compound, symmetry, theory, result
CaB2TeO6, R-3, r²SCAN, mean electron mass 1.10 m_e
Fe2Sr3Ge3O12, Ia-3d, r2SCAN+U, elastic constant (C11) 245 GPa; elastic constant (C12) 81.7 GPa; elastic constant (C44) 66.0 GPa